## Y-Cu-Ga compound Y12Cu6Ga [Im-3, No. 204]
r²SCAN results
reflectance (450 nm): 51 %
reflectance (550 nm): 54 %
reflectance (633 nm): 52 %
reflectance (650 nm): 54 %

## C18H12Cl2N2O4 [P-1, No. 2]
r²SCAN+rVV10 results
electrons per atom (filled shells, N 2p): 3.0
band centre from the valence band top (filled shells, N 2p): -7.08 eV
electrons per atom (filled shells, Cl 3p): 5.1
band centre from the valence band top (filled shells, Cl 3p): -3.75 eV

## nickel zirconium sulfide (NiZrS2) [Pnma, No. 62]
r²SCAN results
mean Bader charge (Ni): 0.26 e
mean Bader charge (Zr): 1.97 e
mean Bader charge (S): -1.11 e

## strontium lanthanum silicide (Sr3LaSi8) [P-4m2, No. 115]
r²SCAN results
electrons per atom (filled shells, La 5d): 2.3
band centre from the Fermi level (filled shells, La 5d): -2.62 eV
electrons per atom (filled shells, La 4f): 0.2
band centre from the Fermi level (filled shells, La 4f): -1.57 eV
electrons per atom (filled shells, Si 3p): 3.1
band centre from the Fermi level (filled shells, Si 3p): -3.40 eV